Calculated properties

## In-Ga-Zn oxide (amorphous, 1:1:2 metal atomic ratio), O atom (bonded to 2 In and 2 Zn; to 1 In and 2 Zn without the defect; 3.28 Å from the defect) at an O vacancy (charge +2; the missing O was bonded to 1 In, 1 Ga and 2 Zn; nearest metals Zn at 1.8 Å, In at 2.3 Å, Zn at 2.5 Å, Zn at 3.0 Å and Ga at 3.1 Å)
DFT (r2SCAN) results
remark: such values missed their lab check; a learned potential made the glass; includes a lasting rearrangement of the glass
nuclear quadrupole coupling constant C_Q of ¹⁷O: 1.95 MHz
asymmetry parameter of the nuclear quadrupole interaction: 0.77

## non-crystalline In-Zn oxide of metal composition In:Zn = 1:1, O atom (bonded to 3 In; 3.77 Å from the defect) at an O vacancy (charge +2; the missing O was bonded to 4 In; nearest metals In at 2.3 Å, In at 2.3 Å, In at 2.3 Å, In at 2.5 Å and In at 3.3 Å)
HSE06 on r²SCAN geometries results
remark: such values missed their lab check; a learned potential made the glass; the structure isn't a minimum in HSE06; includes a lasting rearrangement of the glass
nuclear quadrupole coupling constant C_Q of ¹⁷O: 5.19 MHz

## amorphous InGaZnO4, O atom (bonded to 2 Ga and 1 Zn at 1.85 to 1.93 Å), defect-free, quenched sample 5
r²SCAN with semicore states results
remark: such values missed their lab check; a learned potential made the glass
nuclear quadrupole coupling constant C_Q of ¹⁷O: 5.77 MHz

## In-Ga-Zn oxide (amorphous, 2:1:1 metal atomic ratio), O atom (bonded to 3 In; 3.09 Å from the defect) at an O vacancy (charge 0; the missing O was bonded to 3 In and 1 Zn; nearest metals Zn at 1.7 Å, In at 2.1 Å, In at 2.1 Å, In at 2.6 Å and In at 3.5 Å)
DFT (r2SCAN) results
remark: such values missed their lab check; a learned potential made the glass
nuclear quadrupole coupling constant C_Q of ¹⁷O: 4.67 MHz
asymmetry parameter of the nuclear quadrupole interaction: 0.22

## In-Ga-Zn oxide (amorphous, 10:1:1 metal atomic ratio), O atom (neighbours In at 2.07 Å (which has 5 O), In at 2.10 Å (6 O), In at 2.13 Å (6 O); 2.88 Å from the defect) at an O vacancy (charge 0; the missing O was bonded to 3 In; nearest metals In at 1.9 Å, In at 2.0 Å, In at 2.3 Å, In at 3.5 Å and In at 3.8 Å)
DFT (r2SCAN) results
remark: such values missed their lab check; a learned potential made the glass; it may ionize in a larger cell
nuclear quadrupole coupling constant C_Q of ¹⁷O: 5.83 MHz
asymmetry parameter of the nuclear quadrupole interaction: 0.26

## amorphous In-Ga-Zn oxide (In:Ga:Zn = 5:1:6), O atom (bonded to 1 In and 3 Zn; 3.99 Å from the defect) at interstitial H (charge -1; as a hydroxyl; nearest metals Zn at 2.5 Å, In at 2.6 Å, In at 2.6 Å, Ga at 2.7 Å and Zn at 2.9 Å)
HSE06 on r²SCAN geometries results
remark: such values missed their lab check; a learned potential made the glass; it may ionize in a larger cell; metals trap two of the electrons, and in HSE06 such forms are almost never as stable as charge +1
nuclear quadrupole coupling constant C_Q of ¹⁷O: -2.24 MHz

## non-crystalline In-Ga oxide of metal composition In:Ga = 1:2, O atom (bonded to 3 Ga at 1.85 to 1.98 Å), defect-free, quenched sample 2
HSE06 on r²SCAN geometries results
remark: such values missed their lab check; a learned potential made the glass
nuclear quadrupole coupling constant C_Q of ¹⁷O: 6.74 MHz

## non-crystalline Ga-Zn oxide of metal composition Ga:Zn = 1:2, O atom (bonded to 2 Ga and 1 Zn; 3.58 Å from the defect) at interstitial H (charge -1; as H on metal; nearest metals Ga at 1.5 Å, Zn at 2.2 Å, Zn at 2.3 Å, Zn at 2.9 Å and Zn at 3.4 Å)
LAK on r²SCAN geometries results
remark: such values missed their lab check; a learned potential made the glass; usually not the lowest form at this charge
nuclear quadrupole coupling constant C_Q of ¹⁷O: 4.72 MHz